{"formula": "MoBr4* → MoBr3* + Br* on Mo(321)", "xc": "optB88-vdW//rev-vdW-DF2", "remark": "the same calculation in rev-vdW-DF2 missed its lab check; it probably has a faster way to split; further bonds break past the saddle", "activation barrier from the adsorbed reactant [eV]": 0.06, "energy of the transition state relative to the gas-phase reactant [eV]": -6.41}
{"formula": "CH2N* → CH2* + N* on Ru(10-15)", "xc": "r2SCAN+rVV10//rev-vdW-DF2", "remark": "the same calculation in rev-vdW-DF2 missed its lab check", "activation barrier from the adsorbed reactant [eV]": 0.91}